First-principles data

r2SCAN+U+rVV10 run on KMnSnCl5 in C2/c, No. 15 finished: Mn spin moment magnitude (with SOC) = 4.33 μB
r²SCAN run on Dy3Pd2Ga9 in Immm, No. 71 finished: single-crystal elastic constant C11 = 175 GPa, single-crystal elastic constant C12 = 78.3 GPa, single-crystal elastic constant C13 = 58.9 GPa, single-crystal elastic constant C22 = 109 GPa, single-crystal elastic constant C23 = 85.5 GPa, single-crystal elastic constant C33 = 172 GPa
r2SCAN+U run on LaCoB3O7 in Cmme, No. 67 finished: shear modulus = 116 GPa, Young's modulus E = 292 GPa, Poisson coefficient = 0.26, density ρ = 5.13 g/cc, bulk modulus B = 203 GPa, universal anisotropy index (5G_V/G_R + K_V/K_R − 6) = 0.19
r2SCAN+U run on Ba2PtNpO6 in C2/m, No. 12 finished: formation energy relative to the convex hull = 38 meV/atom, density ρ = 8.17 g/cc
r²SCAN run on CaMgCuGe2 in I-4m2, No. 119 finished: absorption cross section per unit volume of a small sphere in water from 400 to 700 nm = 13 μm²/μm³, absorption cross section per unit volume of a small sphere in water from 700 to 1350 nm = 9.8 μm²/μm³
r²SCAN run on SrTi(AsO4)2 in C2/m finished: CBM effective mass = 1.70 m_0
HSE06 run on Sr5Co2F16 in Ccce finished: calculated E_gap = 4.17 eV
r²SCAN run on MnCuAu in I4mm finished: plasma frequency = 6.63 eV, square root of the mean-square Fermi velocity = 9.67 ×10⁵ m/s, interconnect figure of merit ρλ = 11.5 ×10⁻¹⁶ Ω m², ω_p,min = 6.28 eV, ħω_p (max) = 6.80 eV, resistivity × MFP along the best axis = 10.5 ×10⁻¹⁶ Ω m²